{"compound": "Ti2Sn3", "space_group": "Cmce", "system": "Sn 3d core level, reference: white tin, in space group 141", "method": "DFT (r2SCAN)", "binding energy from the Fermi level [eV]": 484.82, "binding energy shift [eV]": -0.08, "initial state part of the shift [eV]": -0.21, "screening part of the shift [eV]": 0.13}
{"compound": "BaIr2B2", "space_group": "I4/mmm", "method": "PBEsol with spin–orbit coupling", "electron phonon coupling lambda": 0.26, "three lowest branches share of lambda [%]": 22, "superconducting temperature [K]": 0.00, "superconducting temperature anisotropic [K]": 0.00, "Sommerfeld coefficient with phonon enhancement [mJ/(K² mol of formula units)]": 3.4, "states of both spins at Fermi level [per eV per atom]": 0.23}
{"compound": "Nb2Ru3Sn2", "space_group": "R3m", "method": "DFT (r2SCAN)", "mean electronic permittivity": 28.25}
{"compound": "Li₂Sb", "space_group": "P6̄2c, No. 190", "method": "r2SCAN with spin–orbit coupling", "remark": "The undoped crystal's own electrons and holes change the coefficient by 10 μV/K or more up to 10²¹ per cm³ at 300 K, up to 10²¹ at 600 K and up to 10²¹ at 900 K, and the second set's often at heavier doping and lower temperature too. Those values, of which some even have their sign reversed, hang on the overlap, and on giving electrons and holes the same relaxation time. r2SCAN can close a real gap. HSE06 gives these bands no gap", "undoped carriers of each sign (300 K) [per cm³]": 8.6e+20, "undoped carriers of each sign (600 K) [per cm³]": 8.7e+20, "undoped carriers of each sign (900 K) [per cm³]": 9.2e+20}
{"compound": "AlZrSbO₆", "space_group": "P4₂nm, No. 102", "system": "electron transport", "method": "r2SCAN with spin–orbit coupling", "Seebeck coefficient at 900 K (doping 1e+18 per cm³) [μV/K]": -664, "Seebeck coefficient at 900 K (doping 1e+19 per cm³) [μV/K]": -466, "Seebeck coefficient at 900 K (doping 1e+20 per cm³) [μV/K]": -274, "Seebeck coefficient at 900 K (doping 1e+21 per cm³) [μV/K]": -119}
{"compound": "LiSbO₃ (lithium antimonate)", "space_group": "Pnna, No. 52", "system": "free holes", "method": "r2SCAN with spin–orbit coupling", "Seebeck coefficient at 600 K (doping 1e+18 per cm³) [μV/K]": 736, "Seebeck coefficient at 600 K (doping 1e+19 per cm³) [μV/K]": 538, "Seebeck coefficient at 600 K (doping 1e+20 per cm³) [μV/K]": 341, "Seebeck coefficient at 600 K (doping 1e+21 per cm³) [μV/K]": 156}
{"compound": "PrTm₃S₆", "space_group": "P2₁/m, No. 11", "method": "DFT (r2SCAN)", "electronic permittivity": 6.34, "ionic permittivity": 8.97, "refractive index": 2.52, "birefringence": 0.037, "reflectance below the gap": 0.186, "electronic polarisability [Å³ per formula unit]": 35.2}
{"compound": "BaAl₂O₄ (barium aluminate)", "space_group": "Ama2, No. 40", "system": "electron transport", "method": "r2SCAN with spin–orbit coupling", "Seebeck coefficient at 600 K (doping 1e+18 per cm³) [μV/K]": -486, "Seebeck coefficient at 600 K (doping 1e+19 per cm³) [μV/K]": -291, "Seebeck coefficient at 600 K (doping 1e+20 per cm³) [μV/K]": -119}
{"compound": "Ca3Ta2O8", "space_group": "Cmce", "method": "DFT (r2SCAN)", "rms displacement along one axis at 298 K (Ca) [Å]": 0.086, "rms displacement along one axis at 298 K (Ta) [Å]": 0.073, "rms displacement along one axis at 298 K (O) [Å]": 0.097}
{"compound": "WTeSe", "space_group": "C2/m, No. 12", "method": "r2SCAN+rVV10", "highest phonon frequency [cm-1]": 298, "mean phonon frequency [cm-1]": 157, "Debye temperature of the mean phonon frequency [K]": 301, "widest phonon gap [cm-1]": 15, "zero point energy [meV/atom]": 29.2, "isochoric specific heat at 298 K [J/(g K)]": 0.181}
{"compound": "Cd₂P₃I", "space_group": "C2/c, No. 15", "method": "HSE06 with spin–orbit coupling", "undoped carriers of each sign (900 K) [per cm³]": 1.2e+15}
{"compound": "Ca₂SnO₂S₂", "space_group": "C2/m, No. 12", "system": "temp. 300 K", "method": "DFT (r2SCAN)", "frequency below which heat is carried (50%) [cm-1]": 61, "frequency below which heat is carried (90%) [cm-1]": 223}
{"compound": "Li₆TeO₆ (lithium orthotellurate)", "space_group": "R3̄, No. 148", "system": "temp. 300 K", "method": "DFT (r2SCAN)", "lattice thermal conductivity [W/(m K)]": 4.3, "isotopically pure lattice thermal conductivity [W/(m K)]": 4.3, "lattice thermal conductivity in 100 nm grains [W/(m K)]": 3.3, "lattice thermal diffusivity [mm²/s]": 1.4, "isochoric heat capacity [MJ/(m³ K)]": 3.10, "heat capacity weighted anharmonic linewidth percent of frequency": 6.1}
{"compound": "Ba₂ZnSe₃", "space_group": "Pnma, No. 62", "method": "r2SCAN and r2SCAN+rVV10", "highest polar longitudinal frequency [cm-1]": 226}
{"compound": "HfMoP", "space_group": "P6̄2m, No. 189", "method": "DFT (r2SCAN)", "calculated band gap with spin-orbit coupling [eV]": 0.00}
{"compound": "La3Ge3Cl2", "space_group": "C2/m", "method": "r2SCAN with spin–orbit coupling", "remark": "The undoped crystal's own electrons and holes change the coefficient by 10 μV/K or more up to 10²¹ per cm³ at 300 K, up to 10²¹ at 600 K and up to 10²¹ at 900 K, and the second set's often at heavier doping and lower temperature too. Those values, of which some even have their sign reversed, hang on the overlap, and on giving electrons and holes the same relaxation time. r2SCAN can close a real gap. HSE06 gives these bands no gap", "undoped carriers of each sign (300 K) [per cm³]": 2.5e+21, "undoped carriers of each sign (600 K) [per cm³]": 2.5e+21, "undoped carriers of each sign (900 K) [per cm³]": 2.5e+21}